Computed values

compound & symmetry & case & method & remark & energy to exchange two nearby atoms [eV] \\
\hline
PdAsS & P213 & As and Pd on each other's sites, charge: 0 & r2SCAN meta-GGA & - & 2.60 \\
V$_{5}$Mo$_{4}$Mn & P4/mmm & Mo–V antisite pair, charge: 0 & r2SCAN meta-GGA & - & 0.14 \\
CuP2O6 & C2/c & O and P on each other's sites, charge: 0 & r2SCAN meta-GGA & ends as another defect, in which an exchanged atom lies far from the site that it was given & 6.65 \\
LaPdSb2 & P4/nmm & Pd and Sb on each other's sites, charge: 0 & r2SCAN+rVV10 & - & 1.95 \\
Sc$_{3}$NiC$_{4}$ & Immm & Ni–Sc antisite pair, charge: 0 & r2SCAN meta-GGA & - & 3.63 \\
B2 MnZn & - & Mn–Zn antisite pair, charge: 0 & r2SCAN meta-GGA & - & 0.72 \\
Mo$_{2}$SbS$_{2}$ & P2$_{1}$/m & Mo–Sb antisite pair, charge: 0 & r2SCAN meta-GGA & - & 5.46 \\
CaGa$_{2}$As$_{2}$ & R$\bar{3}$m & Ca–Ga antisite pair, charge: 0 & r2SCAN meta-GGA & - & 2.53 \\
rutile RuO$_{2}$ & - & O–Ru antisite pair, charge: 0 & r2SCAN meta-GGA & - & 7.78 \\
CuAu-ordered In$_{0.5}$Ga$_{0.5}$P & P$\bar{4}$m2 & Ga–In antisite pair, charge: 0 & r2SCAN meta-GGA & - & -0.11 \\
BiInO4 & Cmmm & Bi and In on each other's sites, charge: 0 & r2SCAN meta-GGA & - & 0.68 \\
SrZn$_{11}$ & I4$_{1}$/amd & Sr–Zn antisite pair, charge: 0 & r2SCAN meta-GGA & ends as another defect, in which an exchanged atom lies far from the site that it was given & 3.59 \\